formula	space group	system	functional	remark	result
scandium tantalum oxide (ScTaO4)	Pnc2	-0.8% uniaxial strain parallel to [001]	MACE-MPA-0 (machine-learned potential)	-	strain energy per atom 0.382 meV atom⁻¹; uniaxial stress (tension positive) -1.278 GPa
orthorhombic perovskite TiBaO3	-	under biaxial strain of +2.4% in the (001) plane, other dimensions fixed	rigid-ion Morse (force field)	doubtful	strain energy per atom 17.16 meV atom⁻¹; average of the two in-plane principal stresses (tension taken as positive) 8.431 GPa
hafnium titanium nitride (Hf2TiN3)	C2/m	ε = -3% along [001], all other strain components zero	PET-OMAD-S (machine-learned potential)	-	strain energy per atom 14.45 meV atom⁻¹; uniaxial stress (tension positive) -14.88 GPa
lithium tin oxide (Li2Sn2O5)	Ccc2	+1.5% uniaxial strain parallel to [010]	rigid-ion Morse (force field)	-	strain energy per atom 0.508 meV atom⁻¹; uniaxial stress (tension positive) 0.706 GPa
CoCu	P63/mmc	+1.5% biaxial strain in the (0001) plane, other dimensions held	MACE-MPA-0 (machine-learned potential)	-	strain energy per atom 7.097 meV atom⁻¹; average of the two in-plane principal stresses (tension taken as positive) 6.325 GPa
GeSiO4	Cmmm	+3.38% shear strain between [001] and [100]	MACE-MPA-0+D3(BJ) (machine-learned potential)	-	strain energy per atom 6.872 meV atom⁻¹; shear stress σs 7.462 GPa
copper germanide (Cu3Ge)	P-6m2	biaxial ε∥ = -0.75%, (0001) plane	PET-OMat-S (machine-learned potential)	-	strain energy per atom 0.654 meV atom⁻¹; average of the two in-plane principal stresses (tension taken as positive) -0.998 GPa
Be3MgO4	I-42m	-1% biaxial strain in the (100) plane	DFT (PBE)	-	strain energy per atom 1.485 meV atom⁻¹; average of the two in-plane principal stresses (tension taken as positive) -2.744 GPa
Al3GaPSbAs2	Amm2	biaxial ε∥ = +1.2%, (001) plane	GFN1-xTB (tight binding)	-	strain energy per atom 1.487 meV atom⁻¹; average of the two in-plane principal stresses (tension taken as positive) 0.840 GPa
lead cadmium mercury selenide (PbCd6HgSe8)	Pm	biaxial ε∥ = +0.5%, (001) plane	DFT (PBEsol)	-	strain energy per atom 0.196 meV atom⁻¹; average of the two in-plane principal stresses (tension taken as positive) 0.312 GPa
WMoMnB2	Cmmm	-1.5% biaxial strain in the (001) plane	PET-OMat-S (machine-learned potential)	-	strain energy per atom 5.172 meV atom⁻¹; average of the two in-plane principal stresses (tension taken as positive) -5.255 GPa
ThCoGa4	Cmcm	-4.5% uniaxial strain along [001]	PET-OMat-S (machine-learned potential)	-	strain energy per atom 12.71 meV atom⁻¹; uniaxial stress (tension positive) -4.966 GPa